{"formula": "Y₄Mg₃Ir₂", "sg": "P2/m", "xc": "r²SCAN", "bulk modulus [GPa]": 53}
{"formula": "Bi₂₄V₂O₄₁", "sg": "P222", "xc": "GGA-PBEsol", "bulk modulus [GPa]": 55}
{"formula": "Ca₂PbGe₂", "sg": "P4/mbm", "xc": "r²SCAN", "bulk modulus [GPa]": 48}
{"formula": "Ga₂Ge₂O₇", "sg": "C2/c", "xc": "r²SCAN", "bulk modulus [GPa]": 105}